Simulation summary

We ran PBE+D3(BJ) on MgAl2SiO6 in No. 164 ((0001)-plane biaxial strain: +1.5%) and found that its lattice constant a is 2.945 Å, its lattice constant c is 13.77 Å, its density is 3.248 g/cm³, its mean distance to the nearest neighbour is 1.814 Å, its shortest distance from Al to its first shell of neighbours is 1.696 Å and its longest distance from Al to its first shell of neighbours is 1.808 Å.
When KTaO3 in Pm-3m (+2.4% biaxial strain in the (111) plane) is calculated with GGA-PBEsol (remark: without LO-TO splitting), the highest zone-center phonon is 507 cm⁻¹. Experiment gives unstrained KTaO3 (cubic perovskite, Pm-3m) a highest zone-centre phonon of 838 cm⁻¹ (232 K, infrared reflectance).